Task: estimate the rev-vdW-DF2 result for CH2 adsorbed on Al/Ni-terminated NiAl(110).
Answer: Bader charge on the adsorbate (net) -0.95 e, ΔΦ (after minus before adsorption) at one adsorbate per 0.94 nm² -0.18 eV and highest harmonic wavenumber of the adsorbate 2980 cm-1

Q: What does ωB97X-D3(BJ) give for gaseous NbOBr⁻ (quartet, anion of: bromooxoniobium)?
A: The zero point energy (ZPE) is 0.080 eV.

Task: estimate the r2SCAN + Landauer transport result for Ti at the (10$\bar{1}$2)[1$\bar{2}$10] symmetric tilt grain boundary in hcp Ru (taking the place of ruthenium atoms, 2.92 solute atoms per square nanometre) (remark: this method missed its lab check on pure metals' clean boundaries; may not be converged).
Answer: change in specific resistance relative to the clean grain boundary 0.022 fΩ m², specific resistance 0.567 fΩ m², electron reflection coefficient R (mean) 49.6 % and Landauer–Büttiker conductance per unit area 0.8759 ×10¹⁵ S/m²

Q: What does LAK on r2SCAN geometries give for an O atom (bonded to 2 In, 1 Ga and 1 Zn; 2.72 Å from the defect) at an O vacancy (charge 0; the missing O was bonded to 1 In, 1 Ga and 1 Zn; nearest metals Ga at 1.4 Å, In at 1.8 Å, Zn at 2.5 Å, In at 3.5 Å and In at 3.5 Å) in amorphous multicomponent oxide with In, Ga and Zn cations in a mole ratio of 1:1:4 (remark: such values missed their lab check; a learned potential made the glass)?
A: The C_Q(¹⁷O) is 2.16 MHz.

Q: What does PBEsol on HSE06 geometries give for F at the O position adjacent to a Ga-site vacancy (FO–VGa) in β-Ga$_{2}$O$_{3}$ (#12) (charge 0, spin 1, on the Ga site with 4 O at a mean 1.84 Å and the O site with 3 Ga at a mean 1.91 Å, about C1 symmetry, nucleus: F with 2 Ga at 1.95 to 1.97 Å, part of the defect, 6.33 Å from the atom with the most spin)?
A: The Voronoi atomic spin population ρ is 0.001 electrons.

Task: estimate the DFT (PBEsol) result for the band of the wag of SiH2 bonded to two Si (mixed with the bend of SiH bonded to Cl and two Si; one mode per cell) at the reacting site before the step Cl* + H* → HCl(g) (with one atom from each of two neighbouring top atoms that aren't dimerised (SiH-Cl and SiH-H); each site atom also has an outer H) on Si(001)-(2×1) slab with the remaining surface sites passivated by hydrogen (2.4 nm² surface cell) (remark: not checked against measurements; rough, from few k-points).
Answer: I$_{IR}$ per cell (in-plane, x + y) 1300 km/mol

Q: What does DD-RSH-CAM give for Sb at the Mo position (SbMo) in 3R-MoS$_{2}$ (#160) (remark: this method missed its lab check on levels)?
A: The zero-phonon transition energy for electron capture by the q = 0 defect is 1.19 eV, the Franck-Condon shift d$_{FC}$ for capture of an electron by a center of charge 0 is 0.04 eV, the luminescence band maximum for radiative capture of an electron by the defect with charge 0 is 1.14 eV and the emission linewidth at 300 K for electron capture by the 0 charge state is 0.11 eV.

Task: estimate the RPBE + dilute-defect thermodynamics result for interstitial Mo in Mo3Si (Pm-3n) (in an open site, not as a dumbbell, lowest such form found) (remark: not checked against measurements).
Answer: effective formation energy at 300 °C in the stoichiometric crystal 7.24 eV, apparent defect formation energy at 300 °C, 0.2 at.% excess Mo 6.81 eV and apparent defect formation energy at 300 °C, 0.2 at.% excess Si 7.66 eV

Task: estimate the rev-vdW-DF2//r2SCAN+rVV10 result for the reaction Sn (second layer) + Ge (top layer) → Sn (top layer) + Ge (second layer) (direct exchange between the top two layers; the two bonded atoms swap places directly, with no adatom or vacancy to help) on clean Ge-terminated Si(001)-(2×1) (2.36 nm² supercell) (remark: not checked against measurements; a bare dimer is flat rather than buckled in some state; its electronic state is in doubt).
Answer: activation energy barrier (E$_{a}$) 0.90 eV, activation energy of the reverse reaction 1.14 eV and overall energy barrier (largest rise from any state to a later one) 0.99 eV

Q: What does transition-state theory on r2SCAN+rVV10 give for the reaction P (adatom) + Si (top layer) → P (top layer) + Si (adatom) (an adatom's exchange into the top layer) on clean silicon (001) 2×1 surface under an equibiaxial in-plane strain of +1.5% (2.44 nm² supercell) (remark: not checked against measurements; a bare dimer is flat rather than buckled in some state; on this stretched face a flat dimer may be lower)?
A: The log10 of k in 1/s for the activated step at a temperature of 400 °C is 5.1, the log10 of k in 1/s for the activated step at a temperature of 600 °C is 6.9, the log10 of k in 1/s for the activated step at a temperature of 800 °C is 8.1 and the log10 of k in 1/s for the activated step at a temperature of 1000 °C is 8.8.

Q: What does B2GP-PLYP-D3(BJ)//ωB97X-D3(BJ) give for the gas-phase dissociation AlMe2Ph → AlMePh + CH3 (remark: not checked against measurements)?
A: The bond dissociation energy at 0 K is 3.49 eV.

Task: estimate the PBEsol (partly with r2SCAN force constants) + T-matrix and Boltzmann transport result for Mg at the Al position (MgAl) in zinc-blende AlP (#216) (q = -1, n$_{def}$ = 1 × 10²⁰ cm⁻³, no scattering by free carriers) (remark: the same calculation in r2SCAN missed its lab check on dopants that give free carriers; the defect's scattering is probably a little low).
Answer: lattice thermal conductivity at 300 K with defect scattering from force-constant changes only 60.4 W m⁻¹ K⁻¹

Q: What does r2SCAN+rVV10 give for W_2/1T-HfS$_{2}$ (monolayer) (remark: this method missed its lab check; reactions weren't searched for, so a lower one may exist)?
A: The energy of the configuration with broken surface bonds relative to the lowest-energy intact one is -1.28 eV.

Task: estimate the scalar-relativistic r2SCAN result for a neutral Ar atom interacting with a neutral Ti atom in vacuum (different orbitals for different spins, lowest state found).
Answer: excess of α over β electrons at an interatomic distance of 0.5 Å 2, excess of α over β electrons at an interatomic distance of 0.6 Å 2, excess of α over β electrons at an interatomic distance of 0.7 Å 2, excess of α over β electrons at an interatomic distance of 0.8 Å 4, excess of α over β electrons at an interatomic distance of 0.9 Å 4 and excess of α over β electrons at an interatomic distance of 1 Å 4

Q: What does DFT (r2SCAN) give for P42/nmc-phase Hf$_{0.5}$Zr$_{0.5}$O$_{2}$ with 6.25% La and 6.25% Sc cation substitution, compensated by vacancies on 3.12% of the O sites (fully relaxed Hf$_{14}$Zr$_{14}$La$_{2}$Sc$_{2}$O$_{62}$ supercell, one special quasi-random structure) (remark: the same calculation in r2SCAN+rVV10 missed its lab check; the polar phase is strongly distorted)?
A: The energy relative to the polar orthorhombic Pca2_1 phase is 2.8 meV per formula unit.

Q: What does RPBE give for the Σ37 (750)[001] symmetric tilt grain boundary in fcc Al (remark: not checked against measurements)?
A: The work of separation is 1.45 J/m².